DFT-r2SCAN run on Sr₂RuPtIn₄ [Amm2], Mössbauer hyperfine parameters of 99Ru finished: Ru Mössbauer isomer shift with respect to ruthenium metal = -0.45 mm/s, Ru quadrupole interaction eQV_zz = -0.35 mm/s, EFG tensor eigenvalue V_zz for Ru = -4.58 ×10²¹ V/m², EFG asymmetry parameter η at the Ru site = 0.39
DFT-r2SCAN run on LiSr2RuO6 [P21/c], 99Ru Mössbauer spectrum finished: Ru Mössbauer isomer shift with respect to ruthenium metal = 0.60 mm/s, Ru quadrupole interaction eQV_zz = -0.03 mm/s
DFT-r2SCAN run on TiTa₂Ru [I4/mmm], Mössbauer hyperfine parameters of 99Ru finished: Ru Mössbauer isomer shift with respect to ruthenium metal = -0.01 mm/s, Ru quadrupole interaction eQV_zz = -0.34 mm/s, EFG tensor eigenvalue V_zz for Ru = -4.43 ×10²¹ V/m², EFG asymmetry parameter η at the Ru site = 0.00
DFT-r2SCAN run on Ba2PdRuO6 [I4/m], 99Ru Mössbauer spectrum finished: Ru Mössbauer isomer shift with respect to ruthenium metal = 0.15 mm/s, Ru quadrupole interaction eQV_zz = -0.37 mm/s, EFG tensor eigenvalue V_zz for Ru = -4.81 ×10²¹ V/m², EFG asymmetry parameter η at the Ru site = 0.06
r²SCAN+rVV10 run on La4RuTe3 [P2/c], 99Ru Mössbauer spectrum finished: Ru Mössbauer isomer shift with respect to ruthenium metal = 0.47 mm/s, Ru quadrupole interaction eQV_zz = -1.71 mm/s, EFG tensor eigenvalue V_zz for Ru = -22.1 ×10²¹ V/m², EFG asymmetry parameter η at the Ru site = 0.04
DFT-r2SCAN run on CsRb₂RuF₆ [Pmmn], Mössbauer hyperfine parameters of 99Ru finished: Ru Mössbauer isomer shift with respect to ruthenium metal = -0.75 mm/s, Ru quadrupole interaction eQV_zz = -1.65 mm/s, EFG tensor eigenvalue V_zz for Ru = -21.3 ×10²¹ V/m², EFG asymmetry parameter η at the Ru site = 0.12
DFT-r2SCAN run on Cu₂NpRuO₈ [Cmmm], Mössbauer hyperfine parameters of 99Ru finished: Ru Mössbauer isomer shift with respect to ruthenium metal = 0.14 mm/s, Ru quadrupole interaction eQV_zz = 0.40 mm/s, EFG tensor eigenvalue V_zz for Ru = 5.20 ×10²¹ V/m², EFG asymmetry parameter η at the Ru site = 0.12
DFT-r2SCAN run on Ca3Ru2Ge7 [Cmmm], 99Ru Mössbauer spectrum finished: Ru Mössbauer isomer shift with respect to ruthenium metal = -0.30 mm/s, Ru quadrupole interaction eQV_zz = -0.32 mm/s, EFG tensor eigenvalue V_zz for Ru = -4.13 ×10²¹ V/m², EFG asymmetry parameter η at the Ru site = 0.27
DFT-r2SCAN run on CaRu₄B₄ [P4₂/nmc], Mössbauer hyperfine parameters of 99Ru finished: Ru Mössbauer isomer shift with respect to ruthenium metal = -0.20 mm/s, Ru quadrupole interaction eQV_zz = -0.76 mm/s, EFG tensor eigenvalue V_zz for Ru = -9.75 ×10²¹ V/m², EFG asymmetry parameter η at the Ru site = 0.01
DFT-r2SCAN run on HfRuSn [Pnma], Mössbauer hyperfine parameters of 99Ru finished: Ru Mössbauer isomer shift with respect to ruthenium metal = -0.42 mm/s, Ru quadrupole interaction eQV_zz = -0.58 mm/s, EFG tensor eigenvalue V_zz for Ru = -7.53 ×10²¹ V/m², EFG asymmetry parameter η at the Ru site = 0.75
DFT-r2SCAN run on Ag₂PdRuF₈ [P1̄], Mössbauer hyperfine parameters of 99Ru finished: Ru Mössbauer isomer shift with respect to ruthenium metal = -0.39 mm/s, Ru quadrupole interaction eQV_zz = 1.31 mm/s, EFG tensor eigenvalue V_zz for Ru = 17.0 ×10²¹ V/m², EFG asymmetry parameter η at the Ru site = 0.69
DFT-r2SCAN run on CoRuF₆ [R3̄], Mössbauer hyperfine parameters of 99Ru finished: Ru Mössbauer isomer shift with respect to ruthenium metal = -0.39 mm/s, Ru quadrupole interaction eQV_zz = 1.82 mm/s, EFG tensor eigenvalue V_zz for Ru = 23.5 ×10²¹ V/m², EFG asymmetry parameter η at the Ru site = 0.00